Task: estimate the rev-vdW-DF2//r²SCAN+rVV10 result for the reaction Zn* + SiF4(g) → [1 Si in Zn's place, with 2 F adsorbed]* + ZnF2(g) at a top Zn atom (originally bonded to 3 O) on clean w-ZnO(10-10) (1.34 nm^2 surface supercell) (remark: not checked against measurements).
Answer: conversion energy ΔE_conv 0.54 eV